Simulation summary

near-interface Si dangling bond with three Si back-bonds at HfSiO4/Si(001), 0.5 Å into the Si from interface 2, the lower (001) face of Si against HfSiO4, total charge 0, reaction: Si• + H2 → Si-H + H; RPBE (remark: one path at one site in one model; an end point may not be fully relaxed; the same calculation in HSE06 missed its lab check); reaction energy for infinitely separated reactants and products: 1.28 eV
amorphous indium gallium zinc oxide with an atomic ratio of In:Ga:Zn = 5:1:3, O atom (bonded to 3 In at 2.06 to 2.13 Å), defect-free, quenched sample 6; r²SCAN (remark: such values missed their lab check; a learned potential made the glass); ¹⁷O C_Q: 4.92 MHz; electric field gradient asymmetry parameter: 0.25
α-cristobalite SiO2(101) with 4.9 single silanols per nm², band of the umbrella of CH3 bonded to O (3 modes per cell) at the reacting site before the step O-Hf(OMe)3* → O-HfH(OMe)2* + H2C=O (earlier: Hf(OMe)4 monomer binds at O-H and loses OMe as MeOH), 1.6 nm² cell; rev-vdW-DF2 (remark: such values missed their lab check in r2SCAN+rVV10); intensity-weighted mean harmonic frequency: 1427 cm⁻¹
the reaction Co(acac)3* → Co(acac)2* + acac* on Si-terminated CoSi2(111) precovered with 6.1 H per nm², 1.49 nm² cell, acac: acetylacetonate; RPBE//rev-vdW-DF2 (remark: DFT didn't follow the whole path; the clean surface's value is doubtful); ΔΔE_TS (covered − clean, each vs. gas phase): 0.51 eV
the reactant complex of the gas-phase ligand exchange HfI4 + In(CH3)3 → Hf(CH3)I3 + In(CH3)2I, singlet; PW6B95-D3(BJ)//ωB97X-D3(BJ) (remark: not checked against measurements); ΔH(298 K) relative to separated reactants: -47.5 kJ mol⁻¹
free pair of neutral rhenium and osmium atoms, lowest electronic state found, spin-unrestricted; scalar-relativistic r2SCAN; number of spin-up minus spin-down electrons with the atoms 0.45 Å apart: 3; number of spin-up minus spin-down electrons with the atoms 0.5 Å apart: 1; number of spin-up minus spin-down electrons with the atoms 0.6 Å apart: 1; number of spin-up minus spin-down electrons with the atoms 0.7 Å apart: 3; number of spin-up minus spin-down electrons with the atoms 0.8 Å apart: 3; number of spin-up minus spin-down electrons with the atoms 0.9 Å apart: 3
O-deficient orthorhombic Pca2_1 HfO2 with uncompensated vacancies on 3.12% of the O sites, (111) film at +2% biaxial strain, Hf32O62 cell, lowest unconstrained path found for polarization reversal in 32 formula units; HSE06 on r2SCAN+rVV10 geometries (remark: the saddle is unconfirmed); calculated energy band gap (at the transition state): 2.21 eV
hydroxylated (001)-oriented monoclinic HfO2 surface with 7.6 × 10¹⁴ bridging OH/cm², band of the antisymmetric Hf-O stretch of OH bonded to two Hf (3 modes per cell) at the reacting site after the step O-H* + HfCl4 → O-HfCl3* + HCl, 1.1 nm² cell; r2SCAN+rVV10 (remark: not checked against measurements; the product may have lower forms; less sure, as it couples to atoms that were held); infrared intensity I⊥ (per cell, field perpendicular to the surface plane): 13 km/mol
cubic ZnS, point defect Mo_{i}; DD-RSH-CAM (remark: a lower state may be missing; this method missed its lab check on levels); ZPL energy for hole capture by the +1 charge state: 2.19 eV; reorganization energy for hole capture by the q = +1 defect: 0.34 eV; ⟨ħω⟩ (h⁺ capture, initial q = +1): 33 meV; Huang–Rhys factor S (lower bound, hole capture, q = +1): 10.4; classical activation energy for non-radiative capture of a hole by the defect with charge +1: 2.52 eV; vertical emission energy for radiative hole capture by the +1 state: 1.85 eV
anatase TiO2 (#141), point defect Mn_{Ti}, net spin 3 μB at charge 0 and 4 μB at charge -1; HISS; generalized coordinate change ΔQ, charge states 0/-1: 1.72 amu^½ Å; peak atomic displacement for the 0/-1 charge-state pair: 0.16 Å
Tl-doped InGaZnO4 (R3m, 6.25% of Zn sites, 7.7×10²⁰ cm⁻³), crystal with Ga and Zn in separate layers, periodic array of neutral dopants, at the undoped r2SCAN lattice, no spin-orbit coupling; LAK on r2SCAN geometries (remark: not checked against measurements); spectral weight retained by the unfolded band at EF: 53 %; fraction of the band's weight on thallium at the Fermi surface: 22 %; contribution of the replaced host atom to the band at the Fermi surface before doping: 0.5 %
interstitially incorporated In in amorphous HfO2, charge +3, Fermi level at mid-gap, mean over cells' lowest sites; HSE06 on r2SCAN geometries (remark: not checked against measurements; a learned potential made the glass; the glass settled further in some cells); solution energy relative to a free indium atom: -2.00 eV
short-circuited capacitor of tetragonal P4mm PbTiO3(001) with Ru-terminated RuAl(001) electrodes, 16 cation planes thick, ending in TiO2 below and PbO above, CsCl-type RuAl strained to fit the film, abrupt single-domain model, polarized away from the top interface, planes counted from the interface that the polarization points away from; r2SCAN+rVV10 (remark: not checked against measurements; the electrode is strained by up to 8.0%); Bader charge averaged over the cations in cation plane 13: 1.43 e; Bader charge averaged over the cations in cation plane 14: 2.28 e; Bader charge averaged over the cations in cation plane 15: 1.43 e; Bader charge averaged over the cations in cation plane 16: 1.96 e
the reaction AlH(N(CH3)2)* → AlH* + N(CH3)2* on Al-terminated D023-ZrAl3(110); r2SCAN+rVV10//rev-vdW-DF2 (remark: this method puts whole depositions too far uphill); reaction energy at infinite separation of the adsorbed species: -0.15 eV
clean InN(0001)-(2×2) surface with In adatoms, reaction Si2H6(g) → SiH3* + SiH3* (dissociative adsorption; SiH3 goes to the In adatom and SiH3 to the In rest atom) at an adatom and the nearest rest atom (bare In and bare In), 1.30 nm² cell; RPBE//r2SCAN+rVV10 (remark: not checked against measurements; its electronic state is in doubt; the surface has already gained unpaired spins); ΔE_ads before reaction (negative if bound): 0.12 eV
clean GaAs(111)B-2×2, reaction H2O(g) → OH* + H* (dissociative adsorption) at two atoms of one trimer (bare As and bare As), 1.66 nm² cell; transition-state theory on rev-vdW-DF2//r2SCAN+rVV10 (remark: r2SCAN+rVV10 missed its lab check on barriers); log10 r (r in s⁻¹ per free site), from the gas phase at 1 Torr and 400 °C: -12.5; log10 r (r in s⁻¹ per free site), from the gas phase at 1 Torr and 550 °C: -9.6; log10 r (r in s⁻¹ per free site), from the gas phase at 1 Torr and 700 °C: -7.6